When Heusler FeCo2Ge in Fm-3m (+2% biaxial strain in the (001) plane) is calculated with mBEEF, the magnetic moment is 1.50 μB per atom. As measured, unstrained FeCo2Ge (L2_1, Fm-3m) has a saturation moment per atom of 1.43 μB.
We ran DFT-HSE06 on perovskite FeTiO3 in Pnma (remark: not the ground state) and found that its magnetic moment is 0.80 μB per atom.
We ran HISS on PuZn2 in P6/mmm and found that its magnetic moment is 1.85 μB per atom.
We ran r2SCAN+rVV10 on LiNi2 in Imma and found that its magnetic moment is 0.35 μB per atom.
We ran DFT-HSE06 on Cu2CoI4 in Fmm2 (+1.5% biaxial strain in the (001) plane) and found that its magnetic moment is 0.00 μB per atom.
When Pb2RuBiO6 in Fm-3m is calculated with PBEsol+SOC, the magnetic moment is 0.29 μB per atom.
We ran DFT-PBEsol on URh2Si2 in I4/mmm (+3.6% biaxial strain in the (110) plane) and found that its magnetic moment is 0.00 μB per atom.
When FeSn2 in I4/mcm is calculated with DFT-r2SCAN, the magnetic moment is 0.60 μB per atom.